{"compound": "tetragonal rhenium aluminum germanide ReAlGe", "space_group": "P4/nmm, no. 129", "method": "TASK", "calculated excess of the least direct gap over the band gap in TASK [eV]": 0.63}
{"compound": "rhombohedral Ca₂Rh₃In intermetallic", "space_group": "R-3m, no. 166", "method": "r²SCAN", "shear modulus [GPa]": 44, "Young's modulus [GPa]": 116}
{"compound": "ZnSc₂O₄ spinel", "method": "an optimally tuned hybrid with spin-orbit coupling", "calculated band gap [eV]": 5.70}
{"compound": "monoclinic copper tantalum oxide Cu₂Ta₄O₁₁", "space_group": "C2/c, no. 15", "method": "HSE", "net magnetic moment [μB per atom]": 0.00}
{"compound": "tetragonal copper magnesium tin telluride Cu₂MgSnTe₄", "space_group": "I-42m, no. 121", "method": "r²SCAN's bands fitted to HSE06's (with spin-orbit coupling)", "band gap of the bands used, in HSE06 with spin-orbit coupling [eV]": 0.71}
{"compound": "tetragonal sodium neodymium selenide NaNd₅Se₈", "space_group": "I-4, no. 82", "method": "r²SCAN with independent particles and HSE06's gap, where absorption reaches 1 per μm", "photon energy at which absorption reaches 1 per μm [eV]": 2.57}
{"compound": "tetragonal LaPd₂Al₂ intermetallic", "space_group": "P4/nmm, no. 129", "method": "phonons alone in r²SCAN, at 300 K", "mean free path of electrons at 300 K in r2SCAN [nm]": 2.9}
{"compound": "CsLiZnS2", "space_group": "I-4m2", "method": "HSE", "net magnetic moment [μB per atom]": 0.00}